First-principles data

compound, case, functional, remark, log10 of the rate constant of the reaction from the adsorbed state in s⁻¹ (250 °C)
"model SiOCH: methylated a-SiO2, 2.8 Si-CH3 nm⁻², 1.4 OH nm⁻²", "reaction AlH3(NMe3) → AlH3* + NMe3 (AlH3(NMe3) = trihydrido(trimethylamine)aluminium), A = 1.45 nm², P = 10 Pa", transition-state theory on ωB97M-V//r²SCAN+rVV10, r2SCAN+rVV10 missed its lab check on sticking probabilities; one patch of a glass that a learned potential made; the saddle may be that of another motion; the slab may have a lower form; with estimated vibrations, 4.0